C on O's site near the interface of amorphous SiO2 on β-Ga2O3(-201), 3.2 Å into the β-Ga2O3 from interface 1 by HSE06 hybrid DFT (remark: one site in one model; one charge is only metastable; includes a wider rearrangement of the stack; an unsure charge correction; this method missed its lab check) → (+4/+3) CTL referenced to the VBM of β-Ga2O3 4.62 eV